gaseous COS, name: carbonyl sulfide by binary-encounter-Bethe (BEB) theory on Hartree-Fock orbitals with an ωB97M-V threshold (remark: not checked against measurements) → electron energy E_max at peak ionization cross section 78 eV
pristine tungsten (110) substrate, reacted AlEt3 (split into C2H5Al (on W) and 2 × C2H5 (on W)), coverage = 0.88/nm2 by r²SCAN on r²SCAN+rVV10 geometries (remark: other products may be lower) → Φ (with adsorbate) 3.87 eV
gas-phase dissociation MoCl(OMe) → MoCl + OCH3 by r²SCAN-D4//ωB97X-D3(BJ) (remark: not checked against measurements) → bond dissociation energy at 0 K 3.46 eV
hydroxylated monoclinic HfO2(-111), with 2.3 terminal OH and 2.3 bridging OH per nm², surface Hf atom (bonded to 5 O, and to O of the adsorbate; 1.5 Å below the adsorbate-free surface's top heavy atom) beside intact adsorbed butanal, coverage 0.76 per nm² by HSE06 ΔSCF on r²SCAN+rVV10 geometries (remark: its lab check passed, but had no case like this; a bond of the surface opens; less sure for a transition metal in a compound) → Hf 4f7/2 BE shift from the substrate signal -0.12 eV
PdAl2 (Fm-3m, no. 225) by r²SCAN + spin-orbit coupling (remark: not checked against measurements) → A_FS (sum of spin-up and spin-down) 38.7 Å⁻², v_F (Fermi-surface average) 11.6 ×10⁵ m/s, density of states at the Fermi level 0.368 states/(eV atom)
w-Al0.75Sc0.25N with 12.5% O on the anion sublattice and 4.17% compensating vacancies on the cation sublattice, fully relaxed, single Al34Sc12N42O6 SQS, single domain by r²SCAN+rVV10 (remark: this method missed its lab check) → piezo coefficient d33 13.2 pm/V, piezo coefficient d31 -4.8 pm/V, piezo coefficient d15 -2.4 pm/V, effective piezoelectric coefficient d33,f of a clamped film along c 8.48 pm/V
gaseous [MoF4]2 by PBE0-D3(BJ) (remark: a ground state's spin is unsure) → shortest Mo–F bond distance between the central atom and a ligand 1.832 Å, longest Mo-F bond length, centre to ligand 2.228 Å, central Mo atomic charge from intrinsic atomic orbitals 1.91 e, central-atom Mo charge from Bader charge analysis 2.51 e, d(M···M), M = central atom 3.351 Å
TiO2 (anatase, 8 f.u.) with Sc on 1 of the Ti sites and 1 Li in interstitial positions, energetically preferred among sampled configurations, mechanically free, P1 structure, axes a ≤ b of the anatase parent cell by PBEsol on r²SCAN+rVV10 geometries (remark: this method missed its lab check; functionals give different space groups) → optical dielectric constant ε_opt (E ∥ a) 6.43, optical dielectric constant along the b axis 6.34, c-axis electronic dielectric constant 5.81
amorphous InGaZnO4 (cooled at 3 K/ps), O atom (neighbours Ga at 1.80 Å (which has 4 O), Zn at 1.94 Å (4 O), Zn at 1.95 Å (4 O)), defect-free, quenched sample 1, 1 eV broadening, energy scale calibrated to ZnO's measured peak by r²SCAN with a full core hole (remark: not checked against measurements; a learned potential made the glass) → O K-edge absorption cross section at the 1st of 3 peaks 0.89 Mb, O K-edge XAS intensity at the top of peak 2 of 3 (as a cross section) 1.04 Mb, O K-edge absorption cross section at the 3rd of 3 peaks 0.39 Mb
single gas-phase pair of neutral Al and Hf atoms, lowest-lying state found, measured from the free-atom dissociation limit by scalar-relativistic CCSD(T) (remark: not checked against measurements; lacks spin-orbit coupling, which matters here) → pair potential V(r) at r = 1.5 Å 14.31 eV, pair potential V(r) at r = 1.6 Å 9.563 eV, pair potential V(r) at r = 1.8 Å 4.005 eV, pair potential V(r) at r = 2.2 Å -0.600 eV, pair potential V(r) at r = 2.4 Å -1.473 eV
OH⁻ attack on an In(OH)2(H2O)-PH2 cluster representing InP with In–P bond rupture in aqueous medium, 3 further explicit waters, etchant at 1 mol/L, an alternative to the lowest path found, hydrolysis by ωB97M-V/C-PCM//B3LYP-D4 (remark: this method missed its lab check; the metal has fewer neighbors than in many solids, so may react far more easily than its film; the metal may hold too few waters; ωB97M-V's barriers on metals are below measured ones) → overall free-energy barrier ΔG‡ (25 °C, largest climb from the reactants or any earlier minimum) 136.7 kJ/mol
amorphous Al2O3 capacitor with W(110) electrodes and 6.2 excess O atoms per nm², W atom (bonded to 2 O at 2.02 to 2.20 Å and 7 W at 2.61 to 3.27 Å; in the electrode's outer plane) in a stack by r²SCAN ΔSCF (remark: atoms' shifts narrowly missed their lab check; one small model of the interface; the stack has a lower, rebuilt form) → W 4f7/2 core-level binding energy referenced to E_F and calibrated against one experimental peak 31.48 eV, W 4f BE shift vs. the electrode-interior average 0.37 eV
gas-phase dissociative electron attachment e⁻ + RuMe4 → RuMe3⁻ + CH3 by CCSD(T)//ωB97X-D3(BJ) (remark: not checked against measurements) → reaction threshold energy from thermochemistry at 0 K 1.67 eV
a-In–Ga–Zn–O with cation ratio In:Ga:Zn = 2:1:1, O atom (bonded to 2 In and 1 Ga at 1.82 to 2.17 Å) (the lower in coupling of 2 such), undefected host, quenched structure no. 5 by HSE06 on r²SCAN geometries (remark: such values missed their lab check; a learned potential made the glass) → ¹⁷O NMR quadrupolar coupling parameter C_Q 4.92 MHz
CH2 adsorbed on Ir(111) precovered with 13.6 F per nm², 1.03 nm² cell by rev-vdW-DF2 → smallest bond length between C of the adsorbate and Ir of the surface 1.89 Å, carbon–hydrogen bond length in the adsorbate 1.10 Å
O vacancy near the interface between amorphous HfO2 and monolayer WSe2, HfO2 on top, interface 2, depth 3.5 Å into a-HfO2, 4 hafnium neighbors by TASK (remark: one site in one model; one charge is only metastable; not converged with the cell's size; a lower structure may be missing; the same calculation in HSE06 missed its lab check) → thermodynamic charge transition level ε(+2/+1) relative to the valence band maximum of monolayer WSe2 2.32 eV
elementary reaction *Al(Me-amd)(C2H5)2 → *Al(Me-amd)(C2H5) + *C2H5 on Al3Sc(111) (Al/Sc termination), Me-amd: N,N'-dimethylacetamidinate by RPBE//rev-vdW-DF2 → transition-state level on the energy profile, with the gas-phase reactant as zero 1.05 eV
atom of boron in place of silicon at the coincidence boundary between Si-terminated (111) CoSi2 and N-terminated (0001) TaN of the WC structure type, solute coverage 1 atom per 0.86 nm², 7:12 coincidence cell, 10.9° rotation, TaN strained -2.2% and -2.2% by r2SCAN meta-GGA (remark: not checked against measurements; an idealized interface, with no sites tried inside the TaN; a lower structure may exist; the clean interface may be only metastable; the conductor would break within itself first; the fracture surfaces are metastable) → substitutional-solute segregation energy to the CoSi2 fracture surface from bulk CoSi2 (negative for favorable segregation) -0.75 eV
aqueous-phase reaction between HCl and SiF(OSiH3)3 forming SiFCl(OSiH3)2 and SiH3(OH), solutes in molecular (undissociated) form, 1 M in pure water, implicit solvation only by DLPNO-CCSD(T)/CBS//B3LYP-D4 plus ωB97M-V/SMD solvation (remark: checked against only a few measurements) → Gibbs free energy of reaction at 25 °C 24.1 kJ/mol
Mo(110) at a terrace loading of 0.9 Cl/nm², etch step *Mo + *Cl → MoCl(g) (the Mo is an adatom, and takes Cl from the terrace), cell area 1.12 nm² by r²SCAN+rVV10 (remark: not checked against measurements; a higher saddle may lie on the way; the open-shell product is less sure) → overall activation energy with desorption included, taken as the largest climb from any state to a later one 5.54 eV
an extra Ni atom in hydrogenated amorphous silicon nitride (SiN:H) with 20% H, mean over cells' lowest sites by r²SCAN+rVV10 on r²SCAN geometries (remark: not checked against measurements; the glass is a bond-switching model) → E(0/+) - E_VBM 1.69 eV
cubic boron monoarsenide (F-43m, no. 216), Fe_B center by r²SCAN with HSE06 band edges (remark: a further charge may be stable; this method missed its lab check) → highest stable charge q 1 e, lowest stable defect charge state -1 e
gas-phase dissociative ionization e⁻ + Si(allyl)Me3 → SiMe3 + allyl⁺ + 2 e⁻ by B2GP-PLYP-D3(BJ)//ωB97X-D3(BJ) (remark: not checked against measurements) → reaction threshold energy from thermochemistry at 0 K 11.21 eV
bond breaking in a free SbI molecule to give neutral Sb and I atoms by ωB97M-V//ωB97X-D3(BJ) (remark: not checked against measurements) → bond dissociation energy at 0 K 2.01 eV
*CoI → *Co + *I on the mixed Co/Si-terminated CoSi(100) surface by optB88-vdW//rev-vdW-DF2 (remark: this method puts whole depositions too far uphill) → surface reaction energy ΔE, each adsorbate in its own cell 0.76 eV
B-Ta2O5 (C2/c), Br on O's site, on the 4e site with 2 Ta neighbours at a mean 1.91 Å by HSE06 hybrid DFT (remark: a further charge may be stable; this method missed its lab check) → highest stable charge q 3 e, lowest stable defect charge state 0.00 e
β-ZrF4 (-111) surface, top Zr atom (originally bonded to 6 F) carrying 1 TMEDA (TMEDA = tetramethylethylenediamine), cell area 1.80 nm² by r²SCAN+rVV10 → QTAIM charge of the Zr atom 2.82 e, total Bader charge of the ligands 0.29 e, displacement of the Zr atom away from the surface 0.27 Å, minimum bond length of the Zr atom to the surface 2.09 Å, residual coordination number of the Zr atom to the surface 5
non-crystalline SiO2 with 4.1 surface OH groups per square nanometer, reaction O-H* + Hf(NO3)4 → O-Hf(NO3)3* + HNO3 at a full inhibitor layer of (dimethylamino)trimethylsilane (bound by SiMe3(NMe2) + H* → SiC3H9* + C2H7N; 2.8 per nm²), 10 Pa gas pressure, 1.45 nm² cell by transition-state theory on rev-vdW-DF2//r²SCAN+rVV10 (remark: not checked against measurements; one patch of a glass that a learned potential made; the slab has a lower form; with estimated vibrations) → log10(r_net / s⁻¹) per site at 150 °C, competing reactions neglected -24.7, log10(r_net / s⁻¹) per site at 250 °C, competing reactions neglected -20.4, log10(r_net / s⁻¹) per site at 350 °C, competing reactions neglected -17.5
interstitial hydrogen near the interfaces of a ZrO2/SiO2 bilayer dielectric on Si(001), 1.0 Å into the Si from interface 1, the upper (001) face of Si against SiO2, bonded to 2 Si at charge +1, bonded to 1 Zr at charge -1, Fermi level at the VBM of Si, against H2 molecules by HSE06 hybrid DFT (remark: one site in one model; its depth differs with its charge; not checked against measurements) → E_form(q = -1) 0.77 eV
aluminium arsenide (AlAs), Cu_Al center, q = -2, defect density 1×10²⁰ cm⁻³, without phonon-carrier scattering by r²SCAN + T-matrix and Boltzmann transport (remark: this method missed its lab check on dopants that give free carriers; the defect's scattering is probably a little low) → LTC at 300 K with the defect modelled solely by changes in interatomic force constants 57.9 W m⁻¹ K⁻¹
the aqueous cleavage of the In-O bond of In(OH)F(H2O)-OIn(OH)2(H2O) (a cluster model of In2O3) by HF with H3O⁺, 3 further explicit waters, etchant at 1 mol/L, its parts already together, a path on which the metal first binds the new group by ωB97M-V/SMD//B3LYP-D4 (remark: this method missed its lab check; the metal has fewer neighbors than in many solids, so may react far more easily than its film; the metal may hold too few waters; ωB97M-V's barriers on metals are below measured ones; forms with a further bridge, which can be much lower, were left out) → overall free-energy barrier ΔG‡ (25 °C, largest climb from the reactants or any earlier minimum) 48.4 kJ/mol, common logarithm of the transition-state theory (TST) rate per bond per second with 1 molar pre-associated etchant at 25 °C 4.3
Ce-doped o-ZrO2 (Pca2₁) at 12.5% of the cation sites, with the dopants layered in successive adjacent cation planes perpendicular to a, stress-free Zr28Ce4O64 supercell, uniform polarization switching through the Pbcm phase, oxygen passing through the cation planes by HSE06 on r²SCAN+rVV10 geometries → theoretical band gap E_g (at the transition state) 3.85 eV